{"formula": "amorphous SiO2 with 4.1 OH per nm²", "case": "reaction O-[C5H15N2Si]* + Hf(NMe2)4 → O-Hf(NMe2)3* + [C5H15N2Si]NMe2 (Hf(NMe2)4 = tetrakis(dimethylamido)hafnium) at a full inhibitor layer of tris(dimethylamino)(methyl)silane (bound by SiMe(NMe2)3 + H* → SiC5H15N2* + C2H7N; 1.4 per nm²), 1.45 nm² cell, gas at 10 Pa", "xc": "transition-state theory on HSE06-D3(BJ)//r2SCAN+rVV10", "remark": "not checked against measurements; from a constrained structure, not a true saddle; one patch of a glass that a learned potential made; the slab has a lower form; the true top may be higher; with estimated vibrations", "log10 of the rate constant of the reaction from the adsorbed state in s⁻¹ (250 °C)": -7.1}
{"formula": "bare Ru(0001)", "case": "reaction Ru(chd)(CO)3 → C9H7O3Ru* + H* (by C-H scission; Ru(chd)(CO)3 = tricarbonyl(1,3-cyclohexadiene)ruthenium) at a full inhibitor layer of trimethoxy(propyl)silane (bound by Si(nPr)(OMe)3 → SiC6H15O3* + ½ H2; 1.9 per nm²), 1.57 nm² cell, gas at 10 Pa", "xc": "transition-state theory on rev-vdW-DF2//r2SCAN+rVV10", "remark": "not checked against measurements; an unconfirmed saddle; the inhibitors move aside, over an unknown barrier; with estimated vibrations", "log10 of the rate constant of the reaction from the adsorbed state in s⁻¹ (250 °C)": -4.6}
{"formula": "amorphous Si3N4 with 4.3 NH2 and 4.3 NH per nm²", "case": "reaction Mo(CO)6 → MoC6O6(NH2)* (in which the surface's Si-N bond parts, with what it took from the surface in brackets), 1.16 nm² cell, gas at 10 Pa", "xc": "transition-state theory on optB88-vdW//r2SCAN+rVV10", "remark": "r2SCAN+rVV10 missed its lab check on sticking probabilities; its edge-sharing tetrahedra may be unusually reactive; one patch of a glass that a learned potential made; the slab has a lower form; with estimated vibrations", "log10 of the rate constant of the reaction from the adsorbed state in s⁻¹ (250 °C)": -2.0}
{"formula": "amorphous HfO2 with 6.7×10¹⁴ OH/cm²", "case": "reaction Hf(MeCp)2Me(OMe) → Hf(MeCp)2(OMe)* + Me* (Hf(MeCp)2Me(OMe) = methoxo(methyl)bis(methylcyclopentadienyl)hafnium), 1.19 nm² slab cell, gas phase at 10 Pa", "xc": "transition-state theory on ωB97M-V//r2SCAN+rVV10", "remark": "r2SCAN+rVV10 missed its lab check on sticking probabilities; a lower path may exist; one patch of a glass that a learned potential made; other bonds change too; with estimated vibrations", "log10 of the rate constant of the reaction from the adsorbed state in s⁻¹ (250 °C)": -5.3}
{"formula": "amorphous Al2O3 with 7.2×10¹⁴ OH/cm²", "case": "reaction butanal → butanal* (bound by its C and its O), 1.11 nm² slab cell, gas phase at 10 Pa", "xc": "transition-state theory on ωB97M-V//r2SCAN+rVV10", "remark": "r2SCAN+rVV10 missed its lab check on sticking probabilities; includes a surface proton's move; one patch of a glass that a learned potential made; the slab has a lower form; with estimated vibrations", "log10 of the rate constant of the reaction from the adsorbed state in s⁻¹ (250 °C)": 5.9}